First-principles data

With MACE-MPA-0 (machine-learned potential), we obtain for Ba$_{5}$As$_{2}$OTe in #123 a C$_{44}$ of 13.50 GPa, a Hill-averaged Poisson ratio of 0.271, a polycrystalline P-wave velocity of 3.518 km/s, a transverse wave speed c$_{T}$ in a polycrystalline solid of 1.973 km/s and a θ$_{D}$ from elastic constants of 196.4 K.

With PET-OMAD-S (machine-learned potential), we obtain for KLiTlAs in #160 a C$_{44}$ of 9.42 GPa, a Hill-averaged Poisson ratio of 0.257, a polycrystalline P-wave velocity of 2.745 km/s, a transverse wave speed c$_{T}$ in a polycrystalline solid of 1.569 km/s and a θ$_{D}$ from elastic constants of 172.2 K.

Calculations on Mg$_{3}$SiS$_{2}$F$_{6}$ in #164 with SevenNet-l3i5+D3(BJ) (machine-learned potential) yield a C$_{44}$ of 20.24 GPa and a Hill-averaged Poisson ratio of 0.335.

Calculations on BaHfP$_{2}$ in #166 with PET-OMat-S (machine-learned potential) yield a C$_{44}$ of 58.24 GPa, a Hill-averaged Poisson ratio of 0.247, a polycrystalline P-wave velocity of 4.587 km/s, a transverse wave speed c$_{T}$ in a polycrystalline solid of 2.660 km/s and a θ$_{D}$ from elastic constants of 301.7 K.

Calculations on ZrCu$_{8}$ in #139 with EAM (force field) yield a C$_{44}$ of 62.55 GPa, a Hill-averaged Poisson ratio of 0.341, a polycrystalline P-wave velocity of 4.202 km/s, a transverse wave speed c$_{T}$ in a polycrystalline solid of 2.064 km/s and a θ$_{D}$ from elastic constants of 298.3 K.